Simulation summary

formula  space group  case  theory  remark  result
CrPd4  I4/m  -  MVS  not the ground state  density of states within about 0.2 eV of the Fermi energy 1.331 states/eV per atom; spin polarization near EF 75.97 %; largest atomic spin magnetic moment 3.601 μ_B
Mn2SiW(110) surface  #225  d_slab = 10.1 Å  HISS  -  density of states within about 0.2 eV of the Fermi energy 0.235 states/eV per atom; spin polarization near EF -6.80 %; largest atomic spin magnetic moment 3.527 μ_B
GeIrPd  #129  -  r2SCAN meta-GGA  -  density of states within about 0.2 eV of the Fermi energy 0.624 states/eV per atom
N4NbTiZr2(110) surface  #99  d_slab = 11.1 Å  r2SCAN meta-GGA  -  density of states within about 0.2 eV of the Fermi energy 0.359 states/eV per atom